Computed values

| formula | system | functional | remark | core-level Mo 3d5/2 binding energy (from the Fermi level, calibrated to one measured line) [eV] | core-level Mo 3d5/2 binding-energy shift (relative to the substrate's own line) [eV] | initial-state part of the Mo 3d5/2 shift (relative to the substrate's own line) [eV] | final-state (screening) part of the Mo 3d5/2 shift (relative to the substrate's own line) [eV] |
|---|---|---|---|---|---|---|---|
| Mo(110), with half a layer of O in threefold hollows (2×1) | surface Mo atom (bonded to O and 10 Mo, and to F of the adsorbate; 1.1 Å below the adsorbate-free surface's top heavy atom; one of 4 alike) beside reacted SF6 (split into F3S (on O) and 3 × F (on Mo)), coverage 0.89 per nm² | r²SCAN ΔSCF on r²SCAN+rVV10 geometries | its lab check passed, but had no case like this; other products may be lower | 228.33 | 0.44 | 0.49 | -0.05 |